First-principles data

compound; case; functional; remark; quadrupole coupling C_Q of ¹⁷O [MHz]
InGaZnO4 (amorphous, low density, 4.75 g/cm³); "O atom (bonded to 4 Zn; 2.68 Å from the defect) at an O vacancy (charge 0; the missing O was bonded to 2 In and 1 Zn; nearest metals In at 2.1 Å, In at 2.2 Å, Zn at 2.5 Å, Zn at 2.8 Å and Zn at 3.6 Å)"; HSE06 on r2SCAN geometries; "such values missed their lab check; a learned potential made the glass; the sign means little, as η is near 1"; 2.32